DFT results

1. TiNb2Mo3 in P4/mmm, (110) surface, 9.0 Å film: HSE03 theoretical band gap 0.00 eV
2. Sc2CoIn in P4/mmm, (110) surface, 6.7 Å film: PBEsol magnetic moment 0.00 μB/atom
3. MoPt2Cu in P4/mmm, Nb substituting for Mo, 1 in 8: r2SCAN lattice constant a 2.774 Å, lattice constant c 7.465 Å, mean distance from the doped site to its 12 nearest neighbours 2.773 Å, change in volume per atom 0.468 %
4. BaAu2AgGa in I-4m2: HSE06 (remark: doubtful: it includes the strain energy of another functional's geometry) formation energy -0.44 eV/atom
5. In6GaBi2 in C2/m: OFR2 (remark: doubtful: it includes the strain energy of another functional's geometry) formation energy 0.06 eV/atom
6. Mn3AgN in P-4m2, neutral N-on-Ag antisite, 30-atom cell, from the pure elements: r2SCAN formation energy 0.75 eV
7. hexagonal InGaO3 in P63/mmc, Cr substituting for In, 1 in 6: r2SCAN net spin moment of the cell 3 μB, largest spin moment on one atom 2.648 μB
8. TaMnPt2 in I4/mmm, (100) surface, 7.7 Å film: LDA magnetic moment 0.71 μB/atom
9. Ti2Ga5 in P4/mbm: v2-sregTM density of states within about 0.4 eV of the Fermi level 0.550 states/eV per atom
10. ScMo2AlIn3 in Fmm2: r2SCAN density of states within about 0.4 eV of the Fermi level 0.525 states/eV per atom, shear modulus (Hill average) 63.22 GPa, Young's modulus (Hill average) 162.4 GPa, energy of mixing from ScMo2Al4 and ScMo2In4 in the I4/mmm structure 20.23 meV/atom, Poisson's ratio (Hill average) 0.284, longitudinal speed of sound in a polycrystal 5.277 km/s
11. Mg2BN2Br, (010) film, about 10 Å thick, with Al for the outermost B: HISS theoretical band gap 3.43 eV
12. SrMgSn in Pnma, (010) surface, 7.3 Å film: HSE06 theoretical band gap 0.22 eV